Simulation summary

Compound & System & Functional & Remark & Base-10 logarithm of the forward reaction rate (s⁻¹ per vacant site) for the gaseous reactant at 1 Torr and 100 °C & Base-10 logarithm of the forward reaction rate (s⁻¹ per vacant site) for the gaseous reactant at 1 Torr and 200 °C & Base-10 logarithm of the forward reaction rate (s⁻¹ per vacant site) for the gaseous reactant at 1 Torr and 300 °C & Base-10 logarithm of the forward reaction rate (s⁻¹ per vacant site) for the gaseous reactant at 1 Torr and 400 °C & log10 of the first-order rate constant in s⁻¹ for barrier crossing from the adsorbed state at 100 °C & log10 of the first-order rate constant in s⁻¹ for barrier crossing from the adsorbed state at 200 °C \\
\hline
NH$_2$/NH-terminated β-Si$_3$N$_4$(0001) (6.0 and 6.0 nm⁻², respectively) & reaction N-SiMe(NMe2)2* + NH3 → N-SiMe(NH2)(NMe2)* + HNMe2 (co-reactant's ligand exchange; following N-H* + SiMe(NMe2)3 → N-SiMe(NMe2)2* + HNMe2; the grafted Si is bonded to one NH of the surface), simulation cell of area 1.50 nm² & transition-state theory on HSE06-D3(BJ)//r²SCAN+rVV10 & r2SCAN+rVV10 missed its lab check on barriers & -16.1 & -12.4 & -10.0 & -8.2 & -11.1 & -6.5 \\